Calculated properties

[r2SCAN] Ca₄CuAuN₂ [Amm2, #38]: bulk modulus = 60 GPa